Calculated properties

SnGeSe4, sheet, -2.4% biaxial strain in its plane / GGA-PBEsol / nearest-neighbor distance averaged over all atoms 2.567 angstrom / thickness d from the bottommost to the topmost atom 3.181 angstrom / minimum first-shell distance around Ge 2.543 angstrom / largest Ge–ligand distance in the first coordination shell 2.560 angstrom
rhombohedral CsNbF₆ (#148), under uniaxial strain of -1.5% in the [0001] direction, other dimensions fixed / GGA-PBEsol / nearest-neighbor distance averaged over all atoms 2.057 angstrom / minimum first-shell distance around Nb 1.905 angstrom / largest Nb–ligand distance in the first coordination shell 1.905 angstrom